Relaxed structures from a DFT study of AlH(CH3)2 adsorbed on Al/Sc-terminated Al3Sc(111) precovered with 2.5 acac per nm²

They can include metastable forms and reference structures, such as a clean host or a free molecule. Learned potentials proposed many of the starting structures, and made any amorphous part.

A slab (Al85C27H42O10Sc28), relaxed in rev-vdW-DF2 with the first 56 atoms held:
192
Lattice="15.3199 0 0 -7.66 13.2674 0 0 0 27.5" pbc="T T F"
Sc 0 0 6
Al 7.66 0 6
Al 2.736 0.948 6
Al 10.396 0.948 6
Sc 5.471 1.895 6
Al 13.131 1.895 6
Al 0.547 2.843 6
Al 8.207 2.843 6
Al 3.283 3.791 6
Sc 10.943 3.791 6
Al -1.641 4.738 6
Al 6.019 4.738 6
Sc 1.094 5.686 6
Al 8.754 5.686 6
Al -3.83 6.634 6
Al 3.83 6.634 6
Al -1.094 7.581 6
Sc 6.566 7.581 6
Al 1.641 8.529 6
Al 9.301 8.529 6
Sc -3.283 9.477 6
Al 4.377 9.477 6
Al -0.547 10.424 6
Al 7.113 10.424 6
Al -5.471 11.372 6
Sc 2.189 11.372 6
Al -2.736 12.32 6
Al 4.924 12.32 6
Al 6.019 0.316 8.364
Al 13.678 0.316 8.364
Al 1.094 1.264 8.364
Sc 8.754 1.264 8.364
Al 3.83 2.211 8.364
Al 11.49 2.211 8.364
Sc -1.094 3.159 8.364
Al 6.566 3.159 8.364
Al 1.641 4.107 8.364
Al 9.301 4.107 8.364
Sc 4.377 5.054 8.364
Al 12.037 5.054 8.364
Al -0.547 6.002 8.364
Al 7.113 6.002 8.364
Al 2.189 6.95 8.364
Sc 9.848 6.95 8.364
Al -2.736 7.897 8.364
Al 4.924 7.897 8.364
Sc 0 8.845 8.364
Al 7.66 8.845 8.364
Al -4.924 9.793 8.364
Al 2.736 9.793 8.364
Al -2.189 10.74 8.364
Sc 5.471 10.74 8.364
Al 0.547 11.688 8.364
Al 8.207 11.688 8.364
Sc -4.377 12.636 8.364
Al 3.283 12.636 8.364
Al 4.413 0.648 10.732
Al -0.548 1.581 10.742
Sc 2.149 2.52 10.672
Al 9.857 2.557 10.749
Sc 3.332 8.212 10.703
Al -1.608 9.177 10.735
Sc 8.789 10.11 10.726
Al -3.823 11.052 10.693
Sc -1.11 11.986 10.727
Al 6.621 12.005 10.745
Al 1.659 12.948 10.732
Sc 12.036 0.654 10.801
Al 7.154 1.557 10.824
Al 4.888 3.511 10.771
Al 12.601 3.496 10.759
Sc 7.618 4.408 10.812
Al -0.026 4.458 10.755
Al 2.674 5.375 10.761
Al 10.379 5.386 10.75
Al 5.48 6.32 10.753
Sc -2.183 6.362 10.768
Al 8.184 7.268 10.809
Al -4.412 8.174 10.778
Al 6.05 9.124 10.789
Al 1.124 10.113 10.765
Al 3.872 11.095 10.754
Al -5.952 12.938 10.829
Al 0.55 7.306 10.872
Al 2.851 1.01 13.045
Al 0.423 2.933 13.027
Al 3.204 3.793 12.981
Al -1.671 4.67 13.035
Al 3.767 6.503 13.021
Al 10.184 1.057 13.142
Al 8.824 5.744 13.068
Al 1.722 8.636 13.086
Sc -3.271 9.498 13.058
Al 4.388 9.49 13.118
Al 7.145 10.423 13.084
Sc 2.293 11.422 13.144
Al 5.035 12.213 13.133
Al 0.052 13.173 13.064
Al 13.2 1.856 13.209
Sc 5.475 2.002 13.153
Al 8.244 2.816 13.23
Al -3.848 6.699 13.193
Al 9.319 8.531 13.163
Al -0.487 10.402 13.169
Al -5.396 11.307 13.249
Al -2.834 12.32 13.174
Sc -7.607 13.258 13.186
Sc 10.951 3.851 13.27
Al 5.845 4.797 13.273
Al -1.133 7.722 13.311
Sc 1.006 5.733 13.447
Sc 6.543 7.586 13.497
O 6.158 0.242 14.274
O 8.302 11.474 14.3
O 1.587 0.999 14.403
O 3.772 12.313 14.488
O 5.852 3.489 14.63
O 4.967 8.572 14.714
C 11.035 0.413 14.914
O -0.233 6.938 14.855
H -3.151 9.436 15.05
C 7.145 2.914 15.09
O 11.186 3.322 15.201
C 12.25 1.202 15.318
O 1.89 5.24 15.276
C 7.558 12.334 15.335
H 8 4.91 15.432
O 7.155 7.173 15.459
H 5.97 10.846 15.465
C 6.395 0.519 15.624
C 12.19 2.565 15.6
Al -4.493 8.545 15.572
C 1.686 0.711 15.744
H 13.075 0.65 15.783
H 1.572 12.9 15.858
C 6.878 1.726 15.966
C 7.852 3.954 15.953
H -1.739 4.173 15.95
C 4.71 8.666 16.012
H 2.597 9.019 15.983
H -0.827 9.276 16.011
H 3.588 10.489 16.036
C 10.11 0.25 16.113
H -3.147 6.263 16.059
C -0.003 7.308 16.109
C 6.621 11.447 16.116
H 3.733 1.255 16.156
C -6.828 13.049 16.216
H 2.566 2.569 16.302
H 8.84 3.588 16.275
H 10.445 6.058 16.292
H -0.947 11.771 16.252
H 9.744 1.232 16.447
C 13.25 3.236 16.428
C 11.27 6.779 16.425
C 3.513 9.457 16.42
H -2.614 12.328 16.447
C 2.708 1.492 16.492
C 1.9 5.731 16.46
C -1.56 12.645 16.535
H -1.203 2.58 16.589
H -5.541 10.726 16.567
C 6.735 7.377 16.651
H -1.906 8.078 16.719
C -0.854 8.395 16.674
H 5.954 12.069 16.735
H 7.232 4.156 16.847
C -5.535 9.662 16.842
H 7.165 10.761 16.791
H 3.883 5.028 16.852
C 1.001 6.734 16.878
C 5.538 8.067 16.946
H 8.737 9.335 16.93
H 7.091 1.858 17.033
H 2.988 13.037 16.954
H -6.837 12.837 17.292
H 12.812 3.506 17.404
C 2.948 5.21 17.405
H 8.551 6.533 17.442
H -3.928 6.933 17.514
H 3.413 9.483 17.513
H 2.641 1.292 17.57
H -1.353 12.913 17.579
H -0.518 8.676 17.68
H 2.625 4.246 17.832
C 7.57 6.867 17.797
H -5.08 9.568 17.845
H 1.102 7.103 17.899
H 5.274 8.191 17.997
H 3.133 5.905 18.234
H 7.062 6.021 18.289
H 7.705 7.652 18.556

A slab (Al85C27H42O10Sc28), relaxed in rev-vdW-DF2 with the first 56 atoms held:
192
Lattice="15.3199 0 0 -7.66 13.2674 0 0 0 30" pbc="T T F"
Sc 0 0 6
Al 7.66 0 6
Al 2.736 0.948 6
Al 10.396 0.948 6
Sc 5.471 1.895 6
Al 13.131 1.895 6
Al 0.547 2.843 6
Al 8.207 2.843 6
Al 3.283 3.791 6
Sc 10.943 3.791 6
Al -1.641 4.738 6
Al 6.019 4.738 6
Sc 1.094 5.686 6
Al 8.754 5.686 6
Al -3.83 6.634 6
Al 3.83 6.634 6
Al -1.094 7.581 6
Sc 6.566 7.581 6
Al 1.641 8.529 6
Al 9.301 8.529 6
Sc -3.283 9.477 6
Al 4.377 9.477 6
Al -0.547 10.424 6
Al 7.113 10.424 6
Al -5.471 11.372 6
Sc 2.189 11.372 6
Al -2.736 12.32 6
Al 4.924 12.32 6
Al 6.019 0.316 8.364
Al 13.678 0.316 8.364
Al 1.094 1.264 8.364
Sc 8.754 1.264 8.364
Al 3.83 2.211 8.364
Al 11.49 2.211 8.364
Sc -1.094 3.159 8.364
Al 6.566 3.159 8.364
Al 1.641 4.107 8.364
Al 9.301 4.107 8.364
Sc 4.377 5.054 8.364
Al 12.037 5.054 8.364
Al -0.547 6.002 8.364
Al 7.113 6.002 8.364
Al 2.189 6.95 8.364
Sc 9.848 6.95 8.364
Al -2.736 7.897 8.364
Al 4.924 7.897 8.364
Sc 0 8.845 8.364
Al 7.66 8.845 8.364
Al -4.924 9.793 8.364
Al 2.736 9.793 8.364
Al -2.189 10.74 8.364
Sc 5.471 10.74 8.364
Al 0.547 11.688 8.364
Al 8.207 11.688 8.364
Sc -4.377 12.636 8.364
Al 3.283 12.636 8.364
Sc 8.768 10.086 10.627
Al 4.393 0.651 10.716
Al 7.102 1.597 10.717
Al 12.585 3.481 10.744
Al -0.012 4.425 10.732
Sc 7.661 4.42 10.658
Al 2.718 5.358 10.709
Sc 3.321 8.197 10.732
Al -3.807 11.04 10.734
Al 3.832 11.065 10.699
Al 1.662 12.959 10.737
Sc 12.073 0.661 10.767
Al -0.509 1.577 10.792
Al 9.827 2.494 10.778
Al 4.901 3.53 10.766
Al 10.376 5.361 10.777
Al 5.482 6.322 10.842
Sc -2.184 6.369 10.807
Al 8.197 7.247 10.814
Al 0.557 7.282 10.755
Al -4.384 8.192 10.78
Al 6.043 9.136 10.764
Al -1.624 9.168 10.812
Al 1.115 10.101 10.755
Sc -1.032 12.023 10.753
Al 6.557 11.974 10.836
Al -6.012 12.94 10.822
Sc 2.225 2.518 10.869
Al -1.724 4.673 12.949
Al -2.768 12.284 12.924
Al 1.705 8.535 13.032
Al 9.327 8.505 13.048
Al 7.155 10.333 13.034
Al -5.485 11.294 13.041
Al 10.341 0.902 13.077
Sc 5.38 1.902 13.089
Al 8.075 2.87 13.082
Al 0.467 2.951 13.071
Al 6.027 4.714 13.062
Sc 1.044 5.732 13.128
Al 4.411 9.658 13.051
Sc 2.169 11.377 13.128
Al 4.88 12.296 13.111
Sc 10.863 3.692 13.159
Al 8.743 5.644 13.184
Al 3.751 6.565 13.191
Sc -3.3 9.441 13.161
Al -0.508 10.423 13.198
Al 7.711 0.208 13.271
Al 13.252 2.011 13.262
Sc 7.665 13.234 13.318
Al 2.795 0.686 13.419
Al 11.342 6.519 13.407
Al -0.963 7.715 13.358
Al 3.266 3.94 13.451
Sc 6.537 7.568 13.482
O -2.149 11.022 14.273
O 10.73 2.03 14.485
O 0.589 11.041 14.537
O 4.021 1.438 14.6
O -0.209 6.486 14.646
O -2.241 8.28 14.577
O 6.019 12.771 14.587
O 4.712 7.309 14.696
O 1.431 0.723 14.756
C 12.117 1.979 15.051
C 0.267 12.374 15.091
C 3.633 2.74 15.183
C -3.08 7.237 15.193
H 12.002 4.153 15.358
O 7.285 7.803 15.407
C -2.106 11.656 15.535
H 2.391 12.717 15.481
H 5.722 3.286 15.57
H -4.709 8.63 15.644
C -0.909 6.025 15.742
C 1.448 1.6 15.821
H -4.232 11.866 15.765
C 5.317 12.954 15.756
C 12.237 0.791 15.95
C 12.2 3.221 15.923
C -0.994 12.335 15.863
C 2.398 2.55 15.977
H 2.709 6.18 16.048
C -2.21 6.317 15.957
C 4.461 7.397 15.998
H 2.38 7.915 15.969
C 1.418 12.772 15.999
C 4.761 3.188 16.106
H 0.357 4.333 16.091
C -4.079 7.877 16.147
H 5.065 10.882 16.235
H 8.969 0.546 16.339
H -0.645 1.528 16.305
H 13.206 3.339 16.35
C -3.347 11.556 16.35
C 3.051 7.162 16.422
H 4.538 4.176 16.541
H 10.56 7.101 16.533
C 6.818 7.908 16.594
H 11.46 3.167 16.745
C -0.084 5.177 16.651
H -3.521 10.524 16.69
C 5.438 11.808 16.707
C 0.334 1.391 16.79
H 2.286 3.207 16.844
H -2.66 5.864 16.844
H -1.017 12.903 16.798
H 11.679 0.847 16.895
H 4.895 2.454 16.925
C 5.454 7.711 16.911
H 1.467 12.103 16.88
H -3.565 8.349 17.005
H 6.498 11.631 16.957
H 0.749 5.757 17.077
H 0.356 0.359 17.18
H -3.268 12.21 17.23
H 8.344 9.178 17.386
H -0.684 4.784 17.483
H 2.951 7.198 17.514
H 0.41 2.086 17.637
H 4.874 11.995 17.631
C 7.798 8.266 17.676
H 8.549 7.465 17.77
H 5.156 7.8 17.956
H 7.313 8.418 18.647
H 3.275 4.683 18.693
H 2.064 5.628 19.56
C 2.821 4.834 19.688
H 2.298 3.903 19.955
H 4.929 6.77 20.772
Al 4.204 5.356 20.981
H 4.465 3.157 22.32
C 4.701 4.217 22.495
H 5.769 4.295 22.751
H 4.142 4.523 23.396

A slab (Al85C27H42O10Sc28), relaxed in rev-vdW-DF2 with the first 56 atoms held:
192
Lattice="15.3199 0 0 -7.66 13.2674 0 0 0 30" pbc="T T F"
Sc 0 0 6
Al 7.66 0 6
Al 2.736 0.948 6
Al 10.396 0.948 6
Sc 5.471 1.895 6
Al 13.131 1.895 6
Al 0.547 2.843 6
Al 8.207 2.843 6
Al 3.283 3.791 6
Sc 10.943 3.791 6
Al -1.641 4.738 6
Al 6.019 4.738 6
Sc 1.094 5.686 6
Al 8.754 5.686 6
Al -3.83 6.634 6
Al 3.83 6.634 6
Al -1.094 7.581 6
Sc 6.566 7.581 6
Al 1.641 8.529 6
Al 9.301 8.529 6
Sc -3.283 9.477 6
Al 4.377 9.477 6
Al -0.547 10.424 6
Al 7.113 10.424 6
Al -5.471 11.372 6
Sc 2.189 11.372 6
Al -2.736 12.32 6
Al 4.924 12.32 6
Al 6.019 0.316 8.364
Al 13.678 0.316 8.364
Al 1.094 1.264 8.364
Sc 8.754 1.264 8.364
Al 3.83 2.211 8.364
Al 11.49 2.211 8.364
Sc -1.094 3.159 8.364
Al 6.566 3.159 8.364
Al 1.641 4.107 8.364
Al 9.301 4.107 8.364
Sc 4.377 5.054 8.364
Al 12.037 5.054 8.364
Al -0.547 6.002 8.364
Al 7.113 6.002 8.364
Al 2.189 6.95 8.364
Sc 9.848 6.95 8.364
Al -2.736 7.897 8.364
Al 4.924 7.897 8.364
Sc 0 8.845 8.364
Al 7.66 8.845 8.364
Al -4.924 9.793 8.364
Al 2.736 9.793 8.364
Al -2.189 10.74 8.364
Sc 5.471 10.74 8.364
Al 0.547 11.688 8.364
Al 8.207 11.688 8.364
Sc -4.377 12.636 8.364
Al 3.283 12.636 8.364
Sc 8.766 10.085 10.63
Al 4.393 0.65 10.716
Al 7.101 1.598 10.718
Al 12.585 3.482 10.745
Al -0.011 4.425 10.732
Sc 7.66 4.421 10.657
Al 2.719 5.356 10.709
Sc 3.322 8.195 10.736
Al -3.807 11.039 10.733
Al 3.832 11.065 10.699
Al 1.662 12.96 10.738
Sc 12.071 0.664 10.766
Al -0.511 1.579 10.792
Al 9.826 2.496 10.78
Al 4.901 3.528 10.767
Al 10.376 5.361 10.779
Al 5.482 6.319 10.837
Sc -2.184 6.368 10.807
Al 8.199 7.246 10.81
Al 0.558 7.282 10.758
Al -4.382 8.193 10.776
Al 6.041 9.137 10.759
Al -1.622 9.168 10.813
Al 1.116 10.099 10.755
Sc -1.03 12.024 10.752
Al 6.555 11.978 10.833
Al -6.012 12.939 10.821
Sc 2.225 2.516 10.871
Al -2.767 12.282 12.921
Al -1.724 4.674 12.95
Al 1.708 8.534 13.04
Al 9.334 8.509 13.045
Al 7.149 10.343 13.022
Al -5.485 11.292 13.042
Al 10.342 0.9 13.077
Sc 5.378 1.9 13.093
Al 0.466 2.948 13.073
Al 8.074 2.871 13.079
Al 6.027 4.714 13.062
Sc 1.048 5.729 13.125
Al 4.41 9.66 13.051
Sc 2.167 11.378 13.126
Al 4.875 12.298 13.109
Sc 10.863 3.69 13.163
Al 8.74 5.646 13.185
Al 3.757 6.56 13.2
Sc -3.299 9.438 13.158
Al -0.504 10.419 13.197
Al 7.713 0.207 13.271
Al 13.251 2.013 13.263
Sc 7.666 13.234 13.316
Al 2.794 0.682 13.418
Al 11.34 6.519 13.405
Al -0.961 7.712 13.355
Al 3.264 3.932 13.459
Sc 6.537 7.575 13.453
O -2.142 11.014 14.267
O 10.723 2.028 14.487
O 0.59 11.04 14.537
O 4.023 1.425 14.602
O -0.208 6.48 14.642
O -2.239 8.275 14.573
O 6.014 12.784 14.581
O 4.729 7.303 14.697
O 1.429 0.719 14.758
C 12.11 1.985 15.052
C 0.267 12.371 15.093
C 3.639 2.726 15.19
C -3.078 7.234 15.193
H 11.988 4.16 15.358
O 7.293 7.917 15.363
C -2.106 11.649 15.529
H 2.39 12.72 15.488
H 5.727 3.273 15.572
H -4.704 8.63 15.644
C -0.909 6.017 15.737
H -4.242 11.762 15.728
C 1.449 1.589 15.826
C 5.317 12.964 15.753
C 12.189 3.229 15.922
C -0.998 12.335 15.858
C 12.236 0.799 15.953
C 2.404 2.535 15.985
C -2.207 6.314 15.956
C 4.49 7.429 15.996
H 2.386 7.853 16.001
C 1.416 12.77 16.004
C 4.768 3.175 16.111
H 0.352 4.319 16.079
H 2.795 6.137 16.096
C -4.073 7.879 16.149
H 5.013 10.902 16.24
H 8.961 0.543 16.346
H -0.644 1.518 16.317
C -3.349 11.536 16.34
H 13.194 3.35 16.35
C 3.099 7.138 16.45
H 4.544 4.163 16.546
H 10.569 7.105 16.543
C 6.825 8.085 16.542
C -0.084 5.164 16.642
H 11.449 3.172 16.744
H -3.474 10.517 16.737
C 5.441 11.813 16.697
C 0.338 1.376 16.796
H -2.656 5.859 16.842
H -1.027 12.905 16.791
H 11.685 0.856 16.902
H 4.905 2.449 16.935
H 2.294 3.19 16.854
C 5.475 7.838 16.881
H 6.506 11.594 16.888
H 1.466 12.099 16.883
H -3.553 8.356 17.001
H 0.754 5.743 17.063
H 0.36 0.339 17.175
H 8.316 9.46 17.209
H -3.313 12.243 17.181
H -0.683 4.772 17.475
H 3.016 7.183 17.543
C 7.795 8.565 17.586
H 4.928 12.014 17.646
H 0.415 2.061 17.651
H 8.568 7.799 17.755
H 5.182 7.965 17.923
H 7.305 8.797 18.54
H 13.564 0.848 19.135
H -1.285 2.377 19.917
C 13.475 1.441 20.061
H 12.407 1.71 20.144
Al 14.038 0.42 21.64
H 5.784 12.214 21.84
H 1.002 0.714 22.735
H 0.083 2.211 22.946
C -0.004 1.115 22.953
H -0.244 0.794 23.978
